Computed values

r²SCAN gives Sn2Sb2Te5 (P-3m1, #164) a r2SCAN gap without SOC of 0.32 eV.
r2SCAN+rVV10 predicts that C7H17CoF3N5O6S (P2_1, #4) has an avg. Bader vol. (Co) of 7.5 Å3, an avg. Bader vol. (C) of 6.3 Å3, an avg. Bader vol. (O) of 16.4 Å3, an avg. Bader vol. (N) of 11.6 Å3, an avg. Bader vol. (H) of 4.6 Å3 and an avg. Bader vol. (S) of 4.8 Å3.
r²SCAN gives FeTi3S6 (P-31c) a second-order elastic constant C11 of 125 GPa, a second-order elastic constant C12 of 41.7 GPa, a second-order elastic constant C13 of 42.8 GPa, a second-order elastic constant C33 of 146 GPa, a second-order elastic constant C44 of 45.7 GPa and a second-order elastic constant C15 of 11.4 GPa.
r2SCAN+rVV10 gives Sc4SnTe3 (I4/mmm, #139) a perceptual lightness L* of 68, an a* of 0.00, a CIELAB yellow-blue coordinate b* of 1 and a chroma (C*_ab) of 1.
r2SCAN shifted to the HSE06 gap gives SrRuO3 (Cm, #8) a calculated absorption onset energy minus bandgap of 0.11 eV, an absorption threshold for vertical transitions at α = 10 μm⁻¹ of 1.29 eV, an absorption coefficient at 589 nm from direct transitions of 43 per μm and an ideal solar conversion efficiency of a 0.5 micron thick PV cell without phonon-assisted absorption of 29.2 %.
r²SCAN predicts that Sc4CO2N (I4/mmm) has an interband imaginary permittivity ε″ at 0.5 eV of 3.6, an interband imaginary permittivity ε″ at 0.75 eV of 5.0, an interband imaginary permittivity ε″ at 1 eV of 4.6, an interband imaginary permittivity ε″ at 1.25 eV of 3.8, an interband imaginary permittivity ε″ at 1.5 eV of 2.5 and an interband imaginary permittivity ε″ at 2 eV of 4.3.
r²SCAN predicts that ScZr5 (Cm, #8) has an average volume per atom of 23.5 Å³ per atom.
r2SCAN+rVV10 predicts that RbCaBiBr6 (P312) has an electron effective mass of 1.10 m0.